Computed values

Q: What does r²SCAN give for Sc<sub>3</sub>NiAl<sub>2</sub>C (Fd-3m)?
A: The electron occupation of the 3d subshell per scandium atom is 1.8, the centre of gravity of the occupied Sc 3d states with respect to the Fermi energy is -1.97 eV, the electron occupation of the 3d subshell per nickel atom is 8.9, the centre of gravity of the occupied Ni 3d states with respect to the Fermi energy is -1.90 eV, the electron occupation of the 3p subshell per aluminum atom is 2.6 and the centre of gravity of the occupied Al 3p states with respect to the Fermi energy is -2.72 eV.

Task: estimate the r²SCAN+rVV10 result for C27H34N6RuSi3 (R3).
Answer: electron occupation of the 3p subshell per silicon atom 1.8, centroid of the occupied Si 3p PDOS (E<sub>VBM</sub> = 0) -2.90 eV, electron occupation of the 2p subshell per carbon atom 3.0 and centroid of the occupied C 2p PDOS (E<sub>VBM</sub> = 0) -5.04 eV